Computed values

formula & space group & method & remark & calculated E$_{gap}$ [eV] & experiment \\
\hline
K2Dy2PaS6 & C2/m & HSE & 4f levels left out & 1.94 & - \\
PbS & P6$_3$/mmc & HSE & - & 0.26 & PbS (NaCl type, Fm-3m): band gap 0.42 eV (300 K, direct) \\